Computed values

When Sr4Ca11CrO16 (space group I4/mmm) is calculated with r2SCAN0 (remark: the magnetic order is undecided), the maximum on-site magnetic moment is 3.32 μ_B and the μ0M is 0.10 T.
We ran r2SCAN on Sc₆Sn₂O (space group P3̄m1, #164) (remark: the magnetic order is undecided) and found that its maximum on-site magnetic moment is 0.36 μ_B, its μ0M is 0.32 T, its absolute spin polarisation at the Fermi level is 1 % and its ferromagnetic stabilization energy relative to the lowest competing magnetic order is 4 meV per magnetic atom.